Compound  Space group  Functional  Result
Li4Tb3BiSe8  R-3m  r²SCAN  density of states effective mass for electrons 0.96 m_0; effective density of states for electrons at T = 300 K 2.4e+19 per cm³; energy separation between the two lowest conduction bands 0.00 eV; hole effective mass 0.71 m_0; DOS effective mass m*_DOS (holes) 2.2 m_0; NV (300 K) 8.3e+19 per cm³
Ba₂Ca₂Bi₂Se  I4/mmm, tetragonal  r2SCAN+rVV10  density of states effective mass for electrons 0.34 m_0; effective density of states for electrons at T = 300 K 5e+18 per cm³; energy separation between the two lowest conduction bands 0.58 eV; hole effective mass 0.50 m_0; DOS effective mass m*_DOS (holes) 1.4 m_0; NV (300 K) 4.2e+19 per cm³
CsScP₂Se₃S₄  C2, monoclinic  r2SCAN+rVV10  density of states effective mass for electrons 0.97 m_0; effective density of states for electrons at T = 300 K 2.4e+19 per cm³; energy separation between the two lowest conduction bands 0.42 eV; hole effective mass 2.8 m_0; DOS effective mass m*_DOS (holes) 3.2 m_0; NV (300 K) 1.4e+20 per cm³
NiCo₂F₆  P4₂/mnm, tetragonal  r2SCAN+U  density of states effective mass for electrons 38 m_0; effective density of states for electrons at T = 300 K 5.9e+21 per cm³; energy distance to the next-lowest conduction band with the same spin orientation 0.10 eV; hole effective mass 18 m_0; DOS effective mass m*_DOS (holes) 18 m_0; NV (300 K) 1.9e+21 per cm³
C₁₄H₁₀Cl₃NO₄  C2, monoclinic  r2SCAN+rVV10  density of states effective mass for electrons 12 m_0; effective density of states for electrons at T = 300 K 1.1e+21 per cm³; energy separation between the two lowest conduction bands 0.00 eV; hole effective mass 5.7 m_0; DOS effective mass m*_DOS (holes) 4.4 m_0; NV (300 K) 2.3e+20 per cm³
Ti₃V₂O₉  C2/c, monoclinic  r2SCAN+U  density of states effective mass for electrons 6.2 m_0; effective density of states for electrons at T = 300 K 3.8e+20 per cm³; energy distance to the next-lowest conduction band with the same spin orientation 0.19 eV; hole effective mass 11 m_0; DOS effective mass m*_DOS (holes) 10 m_0; NV (300 K) 8.1e+20 per cm³
Mg₄MnSe₅  C2/m, monoclinic  r²SCAN  density of states effective mass for electrons 0.58 m_0; effective density of states for electrons at T = 300 K 1.1e+19 per cm³; energy distance to the next-lowest conduction band with the same spin orientation 0.42 eV; hole effective mass 0.90 m_0; DOS effective mass m*_DOS (holes) 2.0 m_0; NV (300 K) 6.9e+19 per cm³
Na₂Ni(NH₃)₂(NH₂)₄  I4/m, tetragonal  r2SCAN+rVV10  density of states effective mass for electrons 0.54 m_0; effective density of states for electrons at T = 300 K 9.9e+18 per cm³; energy separation between the two lowest conduction bands 0.28 eV; DOS effective mass m*_DOS (holes) 34 m_0; NV (300 K) 5e+21 per cm³; ΔE(VB1–VB2) 0.00 eV
Cs2NaCeCl6  Fm-3m  r2SCAN+U  density of states effective mass for electrons 20 m_0; effective density of states for electrons at T = 300 K 2.3e+21 per cm³; energy distance to the next-lowest conduction band with the same spin orientation 0.00 eV; exchange splitting between the conduction band minima of the two spin channels 0.85 eV; DOS effective mass m*_DOS (holes) 24 m_0; NV (300 K) 2.9e+21 per cm³
Cs5IBr4  I4/mmm  r2SCAN+rVV10  density of states effective mass for electrons 0.38 m_0; effective density of states for electrons at T = 300 K 6e+18 per cm³; energy separation between the two lowest conduction bands 0.32 eV; hole effective mass 1.6 m_0; DOS effective mass m*_DOS (holes) 3.8 m_0; NV (300 K) 1.8e+20 per cm³
BaB₂Se₄  Cc, monoclinic  r2SCAN+rVV10  density of states effective mass for electrons 2.2 m_0; effective density of states for electrons at T = 300 K 8e+19 per cm³; energy separation between the two lowest conduction bands 0.53 eV; hole effective mass 1.8 m_0; DOS effective mass m*_DOS (holes) 1.8 m_0; NV (300 K) 6.2e+19 per cm³
Na₂TiSe₃  C2/m, monoclinic  r²SCAN  density of states effective mass for electrons 7.1 m_0; effective density of states for electrons at T = 300 K 4.8e+20 per cm³; energy separation between the two lowest conduction bands 0.02 eV; hole effective mass 0.56 m_0; DOS effective mass m*_DOS (holes) 0.87 m_0; NV (300 K) 2e+19 per cm³